Computed values

Compound, Symmetry, System, Functional, Remark, Result, lab value
ThAl3, P63/mmc, -, r2SCAN meta-GGA, -, "spin polarisation of the current, negative for the minority spin 0.00 %; lowest plasma frequency of any direction 4.24 eV; highest plasma frequency of any direction 5.19 eV; resistivity times mean free path 14.0 10⁻¹⁶ Ω m²; resistivity times mean free path, along the best axis 11.6 10⁻¹⁶ Ω m²; resistivity times mean free path, along the worst axis 15.7 10⁻¹⁶ Ω m²", -
MgMn6Sn4Si2, P6/mmm, elements: metals, r2SCAN meta-GGA, -, energy of the cheapest swap of two unlike atoms 0.91 eV, -
AlO14Zn13, "P3, no. 143", -, r2SCAN meta-GGA, -, density 5.53 g/cm³; energy above competing phases 31 meV/atom; cohesive energy 3.97 eV/atom; states at Fermi level 0.04 per eV per atom, -
O32TeTi15, "Fmm2, no. 42", -, r2SCAN meta-GGA, -, net magnetic moment 0.00 μB/atom, -
Co3Ge2, "Pnma, no. 62", -, RPBE, on (001), potential of zero charge in RPBE 0.03 V; double layer's capacitance in RPBE 16.0 μF/cm², -
BaGeSi3Sr, "Pnma, no. 62", -, r2SCAN meta-GGA, -, formation energy -0.48 eV/atom, -
Nd2O3, P-3m1, no spin, r2SCAN meta-GGA, -, density 7.22 g/cm³, Nd2O3 (P-3m1): density = 7.24 g/cm³
BrC12Ca3F, "P3m1, no. 156", -, r²SCAN+rVV10, -, formation energy -0.60 eV/atom, -
Al2GeMgTe3Zn, "Pc, no. 7", -, HSE06 hybrid DFT, -, volume 29.3 Å³/atom, -
AsBa3O4RuSc, "P4/nmm, no. 129", -, r²SCAN+rVV10, -, volume 18.6 Å³/atom, -
Al2AsBi, "I-42d, no. 122", -, r²SCAN+rVV10, -, density 5.23 g/cm³; cohesive energy 3.53 eV/atom, -
AlRbTe2, "I4/mcm, no. 140", "(110) face, against: water", r2SCAN meta-GGA, -, semilocal ionisation energy 3.32 eV; semilocal electron affinity 1.04 eV, -